DFT results

Within a collision-limit estimate on PBE0-D3(BJ), the gas-phase reaction SbCl2(NHMe) → SbCl2 + NHMe (remark: not checked against measurements) is found to have an upper bound on log10(k∞/s⁻¹) at 200 °C of -8.6, an upper bound on log10(k∞/s⁻¹) at 300 °C of -3.8 and an upper bound on log10(k∞/s⁻¹) at 400 °C of -0.5.
the gas-phase reaction SiH3(OPh) → SiH3 + OPh was studied in a collision-limit estimate on CCSD(T)//PBE0-D3(BJ) (remark: not checked against measurements), where its upper bound on log10(k∞/s⁻¹) at 200 °C equals -24.1, its upper bound on log10(k∞/s⁻¹) at 300 °C equals -16.7 and its upper bound on log10(k∞/s⁻¹) at 400 °C equals -11.4.
the gas-phase reaction ZnF(OH) → Zn(OH) + F was studied in a collision-limit estimate on PBE0-D3(BJ) (remark: not checked against measurements), where its upper bound on log10(k∞/s⁻¹) at 200 °C equals -37.7, its upper bound on log10(k∞/s⁻¹) at 300 °C equals -28.2 and its upper bound on log10(k∞/s⁻¹) at 400 °C equals -21.5.
Within a collision-limit estimate on PBE0-D3(BJ), the gas-phase reaction [GeI2]2 → 2 GeI2 (remark: not checked against measurements) is found to have an upper bound on log10(k∞/s⁻¹) at 200 °C of 7.7, an upper bound on log10(k∞/s⁻¹) at 300 °C of 9.7 and an upper bound on log10(k∞/s⁻¹) at 400 °C of 11.1.
the gas-phase reaction ScF3 → ScF2 + F was studied in a collision-limit estimate on PBE0-D3(BJ) (remark: not checked against measurements), where its upper bound on log10(k∞/s⁻¹) at 200 °C equals -53.7, its upper bound on log10(k∞/s⁻¹) at 300 °C equals -41.3 and its upper bound on log10(k∞/s⁻¹) at 400 °C equals -32.6.
the gas-phase reaction TaCl4(NMe2) → TaCl3(NMe2) + Cl was studied in a collision-limit estimate on CCSD(T)//PBE0-D3(BJ) (remark: not checked against measurements), where its upper bound on log10(k∞/s⁻¹) at 200 °C equals -22.9, its upper bound on log10(k∞/s⁻¹) at 300 °C equals -16.0 and its upper bound on log10(k∞/s⁻¹) at 400 °C equals -11.2.
Within a collision-limit estimate on ωB97M-V//PBE0-D3(BJ), the gas-phase reaction GeF(OH)3 → Ge(OH)3 + F (remark: not checked against measurements) is found to have an upper bound on log10(k∞/s⁻¹) at 200 °C of -41.4, an upper bound on log10(k∞/s⁻¹) at 300 °C of -31.3 and an upper bound on log10(k∞/s⁻¹) at 400 °C of -24.1.
Within a collision-limit estimate on ωB97M(2)//PBE0-D3(BJ), the gas-phase reaction MgCp(OEt) → MgCp + OEt (remark: not checked against measurements) is found to have an upper bound on log10(k∞/s⁻¹) at 200 °C of -24.2, an upper bound on log10(k∞/s⁻¹) at 300 °C of -16.7 and an upper bound on log10(k∞/s⁻¹) at 400 °C of -11.5.
Within a collision-limit estimate on r2SCAN-D4//PBE0-D3(BJ), the gas-phase reaction ReF3 → ReF2 + F (remark: not checked against measurements) is found to have an upper bound on log10(k∞/s⁻¹) at 200 °C of -33.6, an upper bound on log10(k∞/s⁻¹) at 300 °C of -24.8 and an upper bound on log10(k∞/s⁻¹) at 400 °C of -18.7.
the gas-phase reaction XeF2 → XeF + F was studied in a collision-limit estimate on CCSD(T)//PBE0-D3(BJ) (remark: not checked against measurements), where its upper bound on log10(k∞/s⁻¹) at 200 °C equals -8.5, its upper bound on log10(k∞/s⁻¹) at 300 °C equals -4.0 and its upper bound on log10(k∞/s⁻¹) at 400 °C equals -0.8.
the gas-phase reaction SbMe2(hmds) → SbMe2 + hmds (hmds: bis(trimethylsilyl)amido) was studied in a collision-limit estimate on r2SCAN-D4//PBE0-D3(BJ) (remark: not checked against measurements), where its upper bound on log10(k∞/s⁻¹) at 200 °C equals -7.5, its upper bound on log10(k∞/s⁻¹) at 300 °C equals -2.6 and its upper bound on log10(k∞/s⁻¹) at 400 °C equals 0.8.
Within a collision-limit estimate on ωB97M(2)//PBE0-D3(BJ), the gas-phase reaction NbCl5(NHMe2) → NbCl5 + HNMe2 (remark: not checked against measurements) is found to have an upper bound on log10(k∞/s⁻¹) at 200 °C of 5.1, an upper bound on log10(k∞/s⁻¹) at 300 °C of 7.4 and an upper bound on log10(k∞/s⁻¹) at 400 °C of 9.1.
Within a collision-limit estimate on r2SCAN-D4//PBE0-D3(BJ), the gas-phase reaction MgCp(NiPr2) → MgCp + NiPr2 (remark: not checked against measurements) is found to have an upper bound on log10(k∞/s⁻¹) at 200 °C of -11.5, an upper bound on log10(k∞/s⁻¹) at 300 °C of -6.2 and an upper bound on log10(k∞/s⁻¹) at 400 °C of -2.5.
Within a collision-limit estimate on ωB97M(2)//PBE0-D3(BJ), the gas-phase reaction GeF4(NHMe2) → GeF4 + HNMe2 (remark: not checked against measurements) is found to have an upper bound on log10(k∞/s⁻¹) at 200 °C of 8.0, an upper bound on log10(k∞/s⁻¹) at 300 °C of 9.8 and an upper bound on log10(k∞/s⁻¹) at 400 °C of 11.0.
Within a collision-limit estimate on ωB97M(2)//PBE0-D3(BJ), the gas-phase reaction WI6 → WI5 + I (remark: not checked against measurements; at the collision or kT/h limit) is found to have an upper bound on log10(k∞/s⁻¹) at 400 °C of 13.1.
Within a collision-limit estimate on CCSD(T)//PBE0-D3(BJ), the gas-phase reaction CHCl3 → CCl3 + H (remark: not checked against measurements) is found to have an upper bound on log10(k∞/s⁻¹) at 200 °C of -26.3, an upper bound on log10(k∞/s⁻¹) at 300 °C of -18.7 and an upper bound on log10(k∞/s⁻¹) at 400 °C of -13.4.
Within a collision-limit estimate on ωB97M(2)//PBE0-D3(BJ), the gas-phase reaction [Al(OEt)3]2 → 2 Al(OEt)3 (remark: not checked against measurements) is found to have an upper bound on log10(k∞/s⁻¹) at 200 °C of -9.3, an upper bound on log10(k∞/s⁻¹) at 300 °C of -4.0 and an upper bound on log10(k∞/s⁻¹) at 400 °C of -0.4.
the gas-phase reaction Hf(NMe2)3(OSiH3) → Hf(NMe2)3 + OSiH3 was studied in a collision-limit estimate on ωB97M-V//PBE0-D3(BJ) (remark: not checked against measurements), where its upper bound on log10(k∞/s⁻¹) at 200 °C equals -46.5, its upper bound on log10(k∞/s⁻¹) at 300 °C equals -35.1 and its upper bound on log10(k∞/s⁻¹) at 400 °C equals -27.0.
Within a collision-limit estimate on ωB97M(2)//PBE0-D3(BJ), the gas-phase reaction Hf(NMe2)3(OtBu) → Hf(NMe2)2(OtBu) + NMe2 (remark: not checked against measurements) is found to have an upper bound on log10(k∞/s⁻¹) at 200 °C of -23.6, an upper bound on log10(k∞/s⁻¹) at 300 °C of -16.0 and an upper bound on log10(k∞/s⁻¹) at 400 °C of -10.7.
Within a collision-limit estimate on PBE0-D3(BJ), the gas-phase reaction GeCl(NMe2)3 → GeCl(NMe2)2 + NMe2 (remark: not checked against measurements) is found to have an upper bound on log10(k∞/s⁻¹) at 200 °C of -10.6, an upper bound on log10(k∞/s⁻¹) at 300 °C of -5.2 and an upper bound on log10(k∞/s⁻¹) at 400 °C of -1.4.
Within a collision-limit estimate on PBE0-D3(BJ), the gas-phase reaction ZrCl3(NH2) → ZrCl3 + NH2 (remark: not checked against measurements) is found to have an upper bound on log10(k∞/s⁻¹) at 200 °C of -27.8, an upper bound on log10(k∞/s⁻¹) at 300 °C of -20.0 and an upper bound on log10(k∞/s⁻¹) at 400 °C of -14.6.
the gas-phase reaction SnCl4(PMe3) → SnCl4 + PMe3 was studied in a collision-limit estimate on CCSD(T)//PBE0-D3(BJ) (remark: not checked against measurements), where its upper bound on log10(k∞/s⁻¹) at 200 °C equals 9.7, its upper bound on log10(k∞/s⁻¹) at 300 °C equals 11.2 and its upper bound on log10(k∞/s⁻¹) at 400 °C equals 12.2.
Within a collision-limit estimate on CCSD(T)//PBE0-D3(BJ), the gas-phase reaction Sn(SMe)4 → Sn(SMe)3 + SMe (remark: not checked against measurements) is found to have an upper bound on log10(k∞/s⁻¹) at 200 °C of -10.7, an upper bound on log10(k∞/s⁻¹) at 300 °C of -5.3 and an upper bound on log10(k∞/s⁻¹) at 400 °C of -1.6.
the gas-phase reaction ZnH(SH) → ZnH + SH was studied in a collision-limit estimate on PBE0-D3(BJ) (remark: not checked against measurements), where its upper bound on log10(k∞/s⁻¹) at 200 °C equals -22.4, its upper bound on log10(k∞/s⁻¹) at 300 °C equals -15.6 and its upper bound on log10(k∞/s⁻¹) at 400 °C equals -10.8.
the gas-phase reaction [MoCp(CO)3]2 → 2 MoCp(CO)3 was studied in a collision-limit estimate on ωB97M(2)//PBE0-D3(BJ) (remark: not checked against measurements), where its upper bound on log10(k∞/s⁻¹) at 200 °C equals -0.5, its upper bound on log10(k∞/s⁻¹) at 300 °C equals 3.4 and its upper bound on log10(k∞/s⁻¹) at 400 °C equals 6.1.
the gas-phase reaction Ge(CF3)Cl3 → GeCl3 + CF3 was studied in a collision-limit estimate on r2SCAN-D4//PBE0-D3(BJ) (remark: not checked against measurements), where its upper bound on log10(k∞/s⁻¹) at 200 °C equals -8.6, its upper bound on log10(k∞/s⁻¹) at 300 °C equals -3.7 and its upper bound on log10(k∞/s⁻¹) at 400 °C equals -0.2.
Within a collision-limit estimate on ωB97M-V//PBE0-D3(BJ), the gas-phase reaction CaH2 → CaH + H (remark: not checked against measurements) is found to have an upper bound on log10(k∞/s⁻¹) at 200 °C of -13.6, an upper bound on log10(k∞/s⁻¹) at 300 °C of -8.6 and an upper bound on log10(k∞/s⁻¹) at 400 °C of -5.0.
Within a collision-limit estimate on ωB97M(2)//PBE0-D3(BJ), the gas-phase reaction Ru(Me-amd)2 → Ru(Me-amd) + Me-amd (Me-amd: N,N'-dimethylacetamidinato) (remark: not checked against measurements; a ground state's spin is unsure) is found to have an upper bound on log10(k∞/s⁻¹) at 200 °C of -30.4, an upper bound on log10(k∞/s⁻¹) at 300 °C of -21.4 and an upper bound on log10(k∞/s⁻¹) at 400 °C of -15.1.
the gas-phase reaction HfCp2Me2 → HfCp2Me + Me was studied in a collision-limit estimate on ωB97M-V//PBE0-D3(BJ) (remark: not checked against measurements), where its upper bound on log10(k∞/s⁻¹) at 200 °C equals -12.6, its upper bound on log10(k∞/s⁻¹) at 300 °C equals -7.1 and its upper bound on log10(k∞/s⁻¹) at 400 °C equals -3.3.
Within a collision-limit estimate on ωB97M(2)//PBE0-D3(BJ), the gas-phase reaction NiBr2 → NiBr + Br (remark: not checked against measurements) is found to have an upper bound on log10(k∞/s⁻¹) at 200 °C of -15.6, an upper bound on log10(k∞/s⁻¹) at 300 °C of -10.0 and an upper bound on log10(k∞/s⁻¹) at 400 °C of -6.1.
the gas-phase reaction Zn(NH2)2 → Zn(NH2) + NH2 was studied in a collision-limit estimate on PBE0-D3(BJ) (remark: not checked against measurements), where its upper bound on log10(k∞/s⁻¹) at 200 °C equals -19.9, its upper bound on log10(k∞/s⁻¹) at 300 °C equals -13.3 and its upper bound on log10(k∞/s⁻¹) at 400 °C equals -8.7.
Within a collision-limit estimate on PBE0-D3(BJ), the gas-phase reaction WCl5(NMe2) → WCl4(NMe2) + Cl (remark: not checked against measurements) is found to have an upper bound on log10(k∞/s⁻¹) at 200 °C of -7.1, an upper bound on log10(k∞/s⁻¹) at 300 °C of -2.8 and an upper bound on log10(k∞/s⁻¹) at 400 °C of 0.1.